First-principles data

Calculations on Ti2HgN [P63/mmc] with r2SCAN meta-GGA yield an energy of formation of -1.1 eV per atom.
With r2SCAN meta-GGA, we obtain for Hf2TiN [Immm] an energy of formation of -1.0 eV per atom.
Calculations on LaB2O4F [Pbca] with r2SCAN meta-GGA yield an energy of formation of -3.2 eV per atom.
Calculations on WTe4O5F20 [P-1] with r2SCAN+rVV10 yield an energy of formation of -2.1 eV per atom.